First-principles data

[r2SCAN meta-GGA] film of Mo3Cu on a-ZrO2 (remark: a learned potential made the glass): vacuum work function of the separated metal slab = 4.141 eV, unrelaxed work of separation = 2.344 J m⁻²
[r2SCAN meta-GGA] film of crystalline NbZrN2 on a-HfSiO4, interfacial oxygen 7 nm⁻² (remark: a learned potential made the glass): vacuum work function of the separated metal slab = 4.665 eV
[r2SCAN meta-GGA] film of Ti3Y on a-ZrO2 (remark: a learned potential made the glass): vacuum work function of the separated metal slab = 3.217 eV, unrelaxed work of separation = 4.540 J m⁻²
[r2SCAN meta-GGA] film of crystalline PdTa on a-HfO2, interfacial oxygen 7 nm⁻² (remark: a learned potential made the glass): vacuum work function of the separated metal slab = 5.326 eV, unrelaxed work of separation = 3.285 J m⁻²
[r2SCAN meta-GGA] film of largely disordered Al3Pb on a-HfO2 (remark: a learned potential made the glass): vacuum work function of the separated metal slab = 4.097 eV, unrelaxed work of separation = 1.510 J m⁻²
[r2SCAN meta-GGA] film of crystalline Mo3Ta on a-Al2O3, interfacial oxygen 4.5 nm⁻² (remark: a learned potential made the glass): vacuum work function of the separated metal slab = 4.993 eV, unrelaxed work of separation = 2.058 J m⁻²
[r2SCAN meta-GGA] film of La3Sc on a-ZrO2 (remark: a learned potential made the glass): vacuum work function of the separated metal slab = 2.926 eV
[r2SCAN meta-GGA] film of crystalline TaTiC2 on a-Al2O3, interfacial oxygen 4.5 nm⁻² (remark: a learned potential made the glass): vacuum work function of the separated metal slab = 4.876 eV
[r2SCAN meta-GGA] film of crystalline TiN on a-HfSiO4, interfacial oxygen 2 nm⁻² (remark: a learned potential made the glass): vacuum work function of the separated metal slab = 4.597 eV, unrelaxed work of separation = 1.970 J m⁻²
[r2SCAN meta-GGA] film of largely disordered Cu3Lu on a-ZrO2, interfacial oxygen 7 nm⁻² (remark: a learned potential made the glass): vacuum work function of the separated metal slab = 4.164 eV
[r2SCAN meta-GGA] film of crystalline PdRe on a-ZrO2, interfacial oxygen 2 nm⁻² (remark: a learned potential made the glass): vacuum work function of the separated metal slab = 5.584 eV, unrelaxed work of separation = 2.654 J m⁻²
[r2SCAN meta-GGA] film of largely disordered BeIr on a-HfO2, interfacial oxygen 4.5 nm⁻² (remark: a learned potential made the glass): vacuum work function of the separated metal slab = 4.963 eV
[r2SCAN meta-GGA] film of crystalline AlV on a-HfSiO4, interfacial oxygen 2 nm⁻² (remark: a learned potential made the glass): vacuum work function of the separated metal slab = 4.289 eV, unrelaxed work of separation = 1.483 J m⁻²
[r2SCAN meta-GGA] film of Hf3Pt on a-HfO2 (remark: a learned potential made the glass): vacuum work function of the separated metal slab = 3.513 eV, unrelaxed work of separation = 3.598 J m⁻²
[r2SCAN meta-GGA] film of crystalline NbZrC2 on a-ZrO2, interfacial oxygen 7 nm⁻² (remark: a learned potential made the glass): vacuum work function of the separated metal slab = 5.197 eV
[r2SCAN meta-GGA] CaPd on amorphous HfO2 (remark: a learned potential made the glass): vacuum work function of the separated metal slab = 2.687 eV, unrelaxed work of separation = 2.476 J m⁻²